DFT results

MoPd2 (100) (Cmcm), 12.3 Å film by vdW-DF3-opt1 (remark: doubtful: it includes the strain energy of another functional's geometry) → surface formation energy 2.57 J m⁻²
PtNi2 (010) (C2/m), 5.5 Å film by PBEsol → surface formation energy 2.47 J m⁻²
ScBiO3 (001) (P21/c), 11.3 Å film by HISS (remark: doubtful: it includes the strain energy of another functional's geometry) → surface formation energy 0.43 J m⁻²
Ir2Rh (001) (Immm), 12.1 Å film by PET-OMAD-S (machine-learned potential) → surface formation energy 3.34 J m⁻²